Crystal, Symmetry, System, Theory, Result
SnS2, Fd-3m, under 3 GPa pressure, DFT (PBEsol), hole mass (harmonic mean over directions) 0.706 m_e
AuAgSn4, Fd-3m, -, BEEF-vdW, density of states within about 0.4 eV of the Fermi level 0.479 states/eV per atom
Fe3Co3Ni, I4mm, -2.4% (110) biaxial strain, DFT (PBEsol), "density of states within about 0.2 eV of the Fermi level 1.050 states/eV per atom; spin polarisation near the Fermi level -35.60 %; largest spin moment on one atom 2.470 μB; energy relative to the unstrained cell 8.466 meV/atom; mean in-plane stress, positive in tension -5.335 GPa"
Ni3Ag2In, C2, under 5 GPa pressure, DFT (r2SCAN), volume 14 Å³ per atom
HgMn6Se7, I-4m2, -, MS1, magnetic moment 2.1 μB per atom
TaNi3AlGa, P4mm, -, MS-PBEl, calculated band gap 0.0 eV
Zr3PtS6Se2, P3m1, -, r²SCAN+rVV10, calculated band gap 0.6 eV
MgBe2Zn2S5, R3m, -2% (10-10) biaxial strain, hybrid DFT (HSE06), calculated band gap 3.8 eV